Computed values

hcp Lu (10-10), t_film = 18.2 Å / SevenNet-l3i5 (machine-learned potential) / surface energy 0.72 J/m^2
hexagonal CdTe (10-10), t_film = 4.0 Å / LDA (remark: doubtful: it includes the strain energy of another functional's geometry) / surface energy 0.28 J/m^2
AlAgTe2 (11-20) in R-3m, t_film = 6.1 Å / PET-OMAD-S (machine-learned potential) / surface energy 0.58 J/m^2
CoNiCu in Imm2, (100) surface, 3.7 Å film / optB88-vdW (remark: doubtful: it includes the strain energy of another functional's geometry) / surface energy 2.62 J/m^2
AlIn2Cu3O6 (100) in C2/m, t_film = 14.1 Å / PBE+U+D3(BJ) / surface energy 2.06 J/m^2
TiOF (0001) in R-3m, t_film = 17.3 Å / PBEsol / surface energy 0.24 J/m^2
TaGaC2 (11-20) in R3m, t_film = 5.2 Å / PBE / surface energy 2.02 J/m^2
ilmenite NbNaO3 (10-11), t_film = 8.9 Å / PBE (remark: doubtful: it includes the strain energy of another functional's geometry) / surface energy 0.67 J/m^2
Cd2Au3 (001) in C2/m, t_film = 4.7 Å / PW91 / surface energy 0.95 J/m^2
TiAs in P63/mmc, (11-20) surface, 9.1 Å film / PBE / surface energy 1.37 J/m^2
W2Re in Fmmm, (001) surface, 13.2 Å film / revPBE (remark: doubtful: it includes the strain energy of another functional's geometry) / surface energy 3.28 J/m^2
TlKCl2 (10-10) in P-3m1, t_film = 11.2 Å / PBEsol / surface energy 0.15 J/m^2